| formula | symmetry | system | method | remark | result |
|---|---|---|---|---|---|
| reaction Ru(CH3)Cp(CO)2* → Ru(CH3)(CO)2* + (Cp)* on Ru(0001) precovered with 1.9 (Cp) per nm² | - | simulation cell of 1.59 nm² in the surface plane | harmonic transition-state theory on RPBE//rev-vdW-DF2 | only an estimate, as no saddle converged; may be too fast, as any rise to the separated fragments isn't counted; the reactant is unbound in this method, so this means little | log10 k_fwd (s⁻¹) at 200 °C 2.5; log10 k_fwd (s⁻¹) at 300 °C 4.3; log10 k_fwd (s⁻¹) at 400 °C 5.6 |
| monoclinic zirconia | #14 | La on the Zr site next to an interstitial H atom, charge +1, spin 1/2, about C1 symmetry, nucleus: La with 7 O at 2.29 to 2.45 Å and 1 H at 2.86 Å, part of the defect, 2.35 Å from the atom with the most spin | HSE06 | a lower, rearranged state exists; the isotropic part lacks core polarization | ¹³⁹La isotropic hyperfine coupling constant 122 MHz; lanthanum-139 axial hyperfine parameter b (with A∥ = a + 2b) 39.9 MHz |
| bare monoclinic HfO2(001) | - | F atom (bonded to Hf of the surface) of reacted MoF6 (split into F4Mo (on Hf and O) and 2 × F (on Hf)), coverage 0.95 per nm² | PBEsol ΔSCF on r2SCAN+rVV10 geometries | its lab check passed, but had no case like this; the surface is metastable, as it has a lower form; other products may be lower | EB(F 1s) (adsorbate-free surface E_vac = 0, calibrated to one experimental line) 689.75 eV |
| rearranged hydroxyl-terminated (OH) hexagonal La2O3(0001) slab after HCl adsorption at 5.0 molecules nm⁻² | - | lateral cell area of 1.20 nm² | r2SCAN+rVV10 | a rebuilt layer, which a real surface needn't reach | number of broken back bonds per cell 20 |
| gas-phase reaction WO2Cl2 + (CH3)2NNH2 → WO2(CH3N(CH3)NH)Cl + HCl | - | - | transition-state theory with Eckart tunneling on ωB97M-V//ωB97X-D3(BJ) | this method missed its lab check on rates | log10 per-collision reaction probability (HPL, 100 °C) -7.6; log10 per-collision reaction probability (HPL, 200 °C) -7.3; log10 per-collision reaction probability (HPL, 300 °C) -7.1; log10 per-collision reaction probability (HPL, 400 °C) -7.0 |
| gas-phase dissociative ionization e⁻ + Ga(NMe2)3 → Ga(NMe2)2 + NMe2⁺ (rearranged) + 2 e⁻ | - | - | r2SCAN-D4//ωB97X-D3(BJ) | not checked against measurements | thermochemical threshold at 0 K 8.83 eV |
| Si-N bond scission by aqueous H3PO4 in Si(NH2)3-NH2 (a model cluster for Si3N4) | - | associative pathway, 4 additional explicit waters, etchant concentration 1 mol/L | ωB97M-V/SMD//B3LYP-D4 | this method missed its lab check; the change with temperature is unreliable; ωB97M-V's Si-N barriers are far below those from measured etch rates | maximum Gibbs energy rise from the reactants or any minimum to a later transition state at 80 °C 49.8 kJ/mol; common logarithm of the transition-state theory (TST) rate per bond per second in 1 molar etchant at 80 °C 5.5; maximum Gibbs energy rise from the reactants or any minimum to a later transition state at 160 °C 51.1 kJ/mol; common logarithm of the transition-state theory (TST) rate per bond per second in 1 molar etchant at 160 °C 6.8 |
| InP (indium phosphide) | #216 | hydrogen interstitial at the In-core 90-degree Shockley partial, Burgers vector 1/6⟨112⟩, line along ⟨110⟩, glide plane (111), core structure: glide set, with the double-period reconstruction, one defect per 16.7 Å of line | dielectric-dependent r2SCAN hybrid on r2SCAN geometries | the same calculation in r2SCAN missed its lab check in Si; includes the potential of a charged line, which depends on the cell | binding energy to the dislocation in charge state +1 (positive = attractive) 1.23 eV |
| a-InZnO (In:Zn = 1:5) | - | O atom (bonded to 1 In and 3 Zn at 1.95 to 2.25 Å), non-defective cell, melt-quench realization 3 | r2SCAN | such values missed their lab check; a learned potential made the glass | electric quadrupole coupling constant C_Q of the O-17 nucleus 3.76 MHz; EFG asymmetry parameter η 0.34 |
| TiAl3 (titanium trialuminide) | #139 | D022 structure, shear on the (001) plane in the [010] direction, remaining stresses relaxed to zero | r2SCAN | - | min. phonon freq. (21% shear strain, small-supercell q-points, excl. Γ acoustic modes, imaginary if < 0) 1.30 THz |
| (101) face of low cristobalite (SiO2) bearing 4.9 F atoms per nm² | - | etch step (*O)2SiF2 + CF3(g) → (*O)SiF2(CF3) + *O• (CF3• breaking the Si-O back bond, from the Si side; once the site has reacted with 1 HF), periodic slab with a lateral area of 1.63 nm² | HSE06-D3(BJ)//r2SCAN+rVV10 | not checked against measurements | adsorption energy of the pre-reaction complex (negative if exothermic) -0.14 eV; E(product) − E(separated reactants) 2.27 eV |
| elementary step SiH4(ads) → SiH3(ads) + H(ads) on NiSi(111) terminated by both Ni and Si, at a 1-dimethylamino-2-propoxide precoverage of 1.9 nm⁻² | - | 1.54 nm² cell, dmap: 1-dimethylamino-2-propoxide | rev-vdW-DF2 | this method missed its lab check on clean surfaces' barriers; the layer rearranges into a lower form than its reference; the layer has a lower arrangement that the search missed | reverse reaction barrier with respect to separately adsorbed products 1.47 eV |